crystal	symmetry	system	method	remark	result
4H-SiC	P63mc	Cr_C center, 4H, C(k) site, q = 0, 2 unpaired spins, Cr relaxes off-site to a geometry resembling Cr_i–V_C	r2SCAN meta-GGA	-	distance from Cr to Si (the 4th nearest Si among the neighbors of Cr and of its starting site) 2.64 Å; stretching force constant between Cr and Si (the 4th nearest Si among the neighbors of Cr and of its starting site) 0.0 eV/Å²
(111) face of bare nickel	-	ordered monolayer of the amine C4H11N (R-NH2 → RNH2*, R = butyl), 3.85 molecules/nm², 1 per cell	optB88-vdW on rev-vdW-DF2 geometries	not checked against measurements; uncertain by about 0.2 μB	change in the ferromagnetic slab's spin moment on coating -0.2 μB per molecule
Cl_i in a-In-Ga-Zn-O (In:Ga:Zn = 5:1:6)	-	Fermi energy at EC, chemical potential set by ½Cl2	HSE06 (relaxed in HSE06)	a learned potential made the glass; not checked against measurements	standard deviation over sites of the formation energy (charge -1) 0.28 eV
dissociation of adsorbed Al(CH3) into adsorbed Al and CH3 on the Rh(100) surface	-	-	optB88-vdW//rev-vdW-DF2	this method puts whole depositions too far uphill	reaction energy (each species adsorbed separately) 0.31 eV
H_i in the interfacial region of HfSiO4 on Si(001)	-	0.1 Å into the Si from interface 1, the upper (001) face of Si against HfSiO4, bonded to 1 O at charge +1, bonded to 1 Si at charge -1	HSE06 hybrid DFT	one site in one model; shallow levels aren't counted; includes a wider rearrangement of the stack; its depth differs with its charge	stable charge with the Fermi level at the VBM of Si 1 e; stable charge with the Fermi level at the CBM of Si -1 e
monoclinic HfO2(001) hydroxylated to 7.6 bridged OH groups/nm²	-	surface Hf atom (bonded to 6 O, and to O of the adsorbate; 1.1 Å below the adsorbate-free surface's top heavy atom) beside intact adsorbed H2O2, areal coverage of 0.95 per square nanometer	HSE06 ΔSCF on r2SCAN+rVV10 geometries	its lab check passed, but had no case like this; less sure for a transition metal in a compound	core-level Hf 4f7/2 binding-energy shift (relative to the substrate's own line) 0.01 eV
amorphous Ga-Zn mixed oxide with a molar Ga-to-Zn ratio of 5:1	-	O atom (bonded to 3 Ga; 3.32 Å from the defect) at an O vacancy (charge 0; the missing O was bonded to 2 Ga and 1 Zn; nearest metals Zn at 1.6 Å, Ga at 1.7 Å, Ga at 1.7 Å, Ga at 3.2 Å and Ga at 3.7 Å)	LAK on r2SCAN geometries	such values missed their lab check; a learned potential made the glass	quadrupole coupling C_Q of ¹⁷O 4.39 MHz
β-Si3N4(0001) surface with 6.0 NH2 and 6.0 NH groups per nm²	-	Si atom (in a molecule with no bond to the surface; bonded to 3 O and C) of intact adsorbed (3-aminopropyl)triethoxysilane, areal coverage of 0.67 per square nanometer	PBEsol ΔSCF on r2SCAN+rVV10 geometries	not checked against measurements	core-level Si 2p3/2 binding-energy shift (relative to Si bonded to 3 O and C in gaseous APTES) -0.61 eV
In atom at the [1-210]-axis symmetric tilt grain boundary on the (10-13) plane of hcp Ru	-	area per solute atom of 0.67 nm²	DFT (PBEsol)	only its sign in r2SCAN was checked against measurements	Rice-Wang change in the work of separation per solute atom (negative if embrittling) (solute left where the cleavage finds it) -1.99 eV
the gas-phase oxidative addition PtCl2(CO)2 + HF → PtHCl2F(CO)2	-	-	ωB97M-V//ωB97X-D3(BJ)	this method missed its lab check on activation energies; a far lower saddle may exist	activation enthalpy at 298 K (from separated reactants, singlet path) 301.8 kJ/mol
O-vacancy defect in a-In-Ga-Sn-O of metal composition In:Ga:Sn = 4:1:1 (atomic)	-	-	HSE06 (relaxed in HSE06)	a learned potential made the glass; not checked against measurements	standard deviation over sites of the lowest single-hop barrier (charge +2, the vacancy moves) 0.43 eV
ZrSiO4	I41/amd	Li migration by the interstitial mechanism, path: the lowest for long-range travel along one line, charge +1	r2SCAN meta-GGA	not checked against measurements	migration barrier 0.07 eV; migration volume (positive if pressure raises the barrier) -0.4 Å³; slope of the migration barrier with tensile biaxial strain in the (001) plane 3 meV/%; slope of the migration barrier with tensile strain under uniaxial stress along [100] (minimum over orientations) -17 meV/%; slope of the migration barrier with tensile strain under uniaxial stress along [100] (maximum over orientations) 20 meV/%
the reaction cyclo[CCH2CHCHCHCH2CH2CH]* → cyclo[CCHCH2CH2CHCHCHCH]* + H* on Al/Cu-terminated θ-CuAl2(101)	-	-	r2SCAN+rVV10//rev-vdW-DF2	the same calculation in rev-vdW-DF2 missed its lab check	activation barrier from the adsorbed reactant 1.23 eV
α-cristobalite SiO2(101) with 4.9 × 10¹⁴ OCH3 cm⁻²	-	etch step (*O)3Si(OCH3) + HF(g) → (*O)3SiF + CH3OH(g) (HF replacing OCH3), 1.63 nm² supercell	transition-state theory on HSE06-D3(BJ)//r2SCAN+rVV10 with a ωB97M-V cluster correction	r2SCAN+rVV10 missed its lab check on barriers	log10 of the rate of crossing the barrier in s⁻¹ (from the gas at 1 Torr, per free site, 25 °C) -11.7; log10 of the rate of crossing the barrier in s⁻¹ (from the gas at 1 Torr, per free site, 250 °C) -5.8; log10 of the rate of crossing the barrier in s⁻¹ (from the gas at 1 Torr, per free site, 600 °C) -2.6; log10 of the rate constant of crossing the barrier in s⁻¹ (from the adsorbed state, 25 °C) -8.3; log10 of the rate constant of crossing the barrier in s⁻¹ (from the adsorbed state, 250 °C) 0.4; log10 of the rate constant of crossing the barrier in s⁻¹ (from the adsorbed state, 600 °C) 5.0
gallium vacancy near the interface of SiO2 with the two polar faces of Al0.25Ga0.75N	-	IF 1, metal-face (0001) Al0.25Ga0.75N against SiO2, depth 5.8 Å in Al0.25Ga0.75N, NN: 4 N	TASK	one site in one model; one charge is only metastable; the defect moves or rebonds away from this site; not converged with the cell's size; an unsure charge correction; the same calculation in HSE06 missed its lab check	transition level above valence band of Al0.25Ga0.75N (+4/+3) -0.24 eV
Ru atom inserted into amorphous TeO2	-	Fermi level at the middle of the band gap	r2SCAN+rVV10 on r2SCAN geometries	not checked against measurements; a learned potential made the glass	most stable charge state 1 e